Computed values

- HfNH (F-43m, cubic), (110)-oriented surface, 10.4 Å thick: DFT (LDA) ionization potential 4.76 eV
- Cu2SiS3 (Imm2, orthorhombic), (100)-oriented surface, 10.9 Å thick: DFT (r2SCAN) ionization potential 5.43 eV
- Ba3GeO (Pnma, orthorhombic), (100)-oriented surface, 3.8 Å thick: r2SCAN+rVV10 ionization potential 2.19 eV
- Al2GaP3 (C2221, orthorhombic), (110)-oriented surface, 5.2 Å thick: DFT-PBEsol ionization potential 5.81 eV